Simulation summary

RhSF in P3m1 by r2SCAN+rVV10 => mean Bader basin volume (Rh) 13.9 Å³, mean Bader basin volume (S) 18.5 Å³, mean Bader basin volume (F) 12.3 Å³
silver bismuth titanium sulfide (Ag₃Bi₃TiS₈) in R3̄m, rhombohedral by r2SCAN => mean Bader basin volume (Ag) 18.9 Å³, mean Bader basin volume (Bi) 21.9 Å³, mean Bader basin volume (Ti) 9.3 Å³, mean Bader basin volume (S) 25.9 Å³
Ba-Ag-Au compound Ba₃AgAu₃ in Imm2, orthorhombic by r2SCAN => mean Bader basin volume (Ba) 29.7 Å³, mean Bader basin volume (Ag) 28.5 Å³, mean Bader basin volume (Au) 35.8 Å³
Ti-Fe-Ru-Sn compound TiFeRuSn in F4̄3m, cubic by r2SCAN => mean Bader basin volume (Ti) 9.6 Å³, mean Bader basin volume (Fe) 13.7 Å³, mean Bader basin volume (Ru) 18.8 Å³, mean Bader basin volume (Sn) 16.4 Å³
CoIr in C2/m by r2SCAN => mean Bader basin volume (Co) 9.9 Å³, mean Bader basin volume (Ir) 15.7 Å³
Ba-La-In compound BaLaIn₆ in Pmm2, orthorhombic by r2SCAN => mean Bader basin volume (Ba) 28.4 Å³, mean Bader basin volume (La) 26.8 Å³, mean Bader basin volume (In) 30.0 Å³
Ba-In-Bi compound BaInBi₂ in C2/c, monoclinic by r2SCAN+rVV10 => mean Bader basin volume (Ba) 30.2 Å³, mean Bader basin volume (In) 27.7 Å³, mean Bader basin volume (Bi) 41.5 Å³
Y-Ir-In compound Y₂IrIn₈ in P4/mmm, tetragonal by r2SCAN => mean Bader basin volume (Y) 17.1 Å³, mean Bader basin volume (Ir) 24.6 Å³, mean Bader basin volume (In) 25.0 Å³
Mg-Hf-Co compound Mg₃HfCo₈ in R3m, rhombohedral by r2SCAN => mean Bader basin volume (Mg) 5.5 Å³, mean Bader basin volume (Hf) 14.5 Å³, mean Bader basin volume (Co) 16.1 Å³
Ba-Ca-Pt compound BaCa₂Pt₉ in R3̄m, rhombohedral by r2SCAN => mean Bader basin volume (Ba) 21.7 Å³, mean Bader basin volume (Ca) 12.8 Å³, mean Bader basin volume (Pt) 20.0 Å³
Ba₆RhP₂I₃ in C2/m, monoclinic by r2SCAN+rVV10 => mean Bader basin volume (Ba) 29.9 Å³, mean Bader basin volume (Rh) 39.4 Å³, mean Bader basin volume (P) 42.9 Å³, mean Bader basin volume (I) 53.5 Å³
lithium neptunium vanadium selenide (Li₄Np₃VSe₈) in R3̄m, rhombohedral by r2SCAN => mean Bader basin volume (Li) 4.1 Å³, mean Bader basin volume (Np) 20.9 Å³, mean Bader basin volume (V) 13.0 Å³, mean Bader basin volume (Se) 34.5 Å³